{"compound": "modderite (AsCo)", "system": "(010) slab, slab thickness = 3.4 Å", "method": "PET-MAD-S 1.6 (machine-learned potential)", "surface energy [J/m^2]": 0.7}
{"compound": "rhombohedral ordered Sn₀.₅Si₀.₅C", "space_group": "R3m", "system": "(11-20) slab, slab thickness = 6.6 Å", "method": "LDA", "remark": "doubtful: it includes the strain energy of another functional's geometry", "surface energy [J/m^2]": 2.2}
{"compound": "tetragonal ordered Mg₀.₅Cd₀.₂₅Zn₀.₂₅O", "space_group": "P4mm", "system": "(110) slab, slab thickness = 8.9 Å", "method": "PBE", "surface energy [J/m^2]": 0.5}
{"compound": "TiNiSi2", "space_group": "Pmmn", "system": "(100) surface, 5.8 Å film", "method": "PBEsol", "surface energy [J/m^2]": 1.5}
{"compound": "hexagonal PbTl₃", "space_group": "P6₃/mmc", "system": "(0001) slab, slab thickness = 5.6 Å", "method": "LDA", "surface energy [J/m^2]": 0.4}
{"compound": "chalcopyrite AgGaS₂", "system": "(110) slab, slab thickness = 4.1 Å", "method": "PET-MAD-S 1.6+D3(BJ) (machine-learned potential)", "surface energy [J/m^2]": 0.5}
{"compound": "white tin (Sn)", "system": "(001) slab, slab thickness = 4.0 Å", "method": "r2SCAN+rVV10", "remark": "doubtful: it includes the strain energy of another functional's geometry", "surface energy [J/m^2]": 0.7, "expt.": "Sn (I41/amd): mean surface energy = 0.685 J/m² (in Sn vapour, wire stretching)"}
{"compound": "monoclinic MoW₆", "space_group": "C2/m", "system": "(110) slab, slab thickness = 13.0 Å", "method": "PET-MAD-S 1.6 (machine-learned potential)", "surface energy [J/m^2]": 3.7}
{"compound": "trigonal Ga₂NP", "space_group": "P3m1", "system": "(11-20) slab, slab thickness = 3.5 Å", "method": "r2SCAN", "remark": "doubtful: it includes the strain energy of another functional's geometry", "surface energy [J/m^2]": 0.4}
{"compound": "hexagonal CrNi₃", "space_group": "P-6m2", "system": "(11-20) slab, slab thickness = 7.4 Å", "method": "PBEsol", "remark": "doubtful", "surface energy [J/m^2]": 2.9}
{"compound": "cubic AlAuGa", "space_group": "F-43m", "system": "(110) slab, slab thickness = 6.4 Å", "method": "PET-MAD-S 1.6 (machine-learned potential)", "surface energy [J/m^2]": 1.1}
{"compound": "orthorhombic HfO₄W", "space_group": "Pmmm", "system": "(010) slab, slab thickness = 17.1 Å", "method": "r2SCAN", "remark": "doubtful: it includes the strain energy of another functional's geometry", "surface energy [J/m^2]": 1.3}
{"compound": "vacancy-ordered double perovskite Cl₆Cs₂Pb", "system": "(110) slab, slab thickness = 7.7 Å", "method": "PBE", "surface energy [J/m^2]": 0.1}
{"compound": "Pd3P", "space_group": "Pnma", "system": "(010) surface, 11.1 Å film", "method": "PBE", "remark": "doubtful: it includes the strain energy of another functional's geometry", "surface energy [J/m^2]": 1.1}
{"compound": "CoPdSi2", "space_group": "P21", "system": "(100) surface, 4.6 Å film", "method": "PBE", "remark": "doubtful: it includes the strain energy of another functional's geometry", "surface energy [J/m^2]": 0.9}
{"compound": "orthorhombic Co₂Si₂TaTi", "space_group": "Pmn2₁", "system": "(100) slab, slab thickness = 5.5 Å", "method": "PET-OMat-S (machine-learned potential)", "surface energy [J/m^2]": 2.6}